Calculated properties

Calculations on CdTe4Zn3 [Pm, No. 6] with DFT (PBEsol) yield a mean atomic volume of 29 Å^3/atom. Calculations on CrTaS4 [Cmmm] (-0.75% uniaxial strain along [010]) with MACE-MPA-0 (machine-learned potential) yield a mean atomic volume of 19 Å^3/atom. With PBE+U, we obtain for CoCsF4K [P1, No. 1] a mean atomic volume of 18 Å^3/atom. With PET-MAD-S 1.6 (machine-learned potential), we obtain for CdZnSnO4 [Imma] (+0.8% biaxial strain in the (010) plane) a mean atomic volume of 13 Å^3/atom.